According to LDA, Ag2Co5Cu (Cmmm) has an E_form of 0.4 eV per atom.